Calculated properties

Task: estimate the r²SCAN+D3(BJ) result for a sheet of LuOBr (two layers, turned 180°, Br over O).
Answer: electron affinity 3.20 eV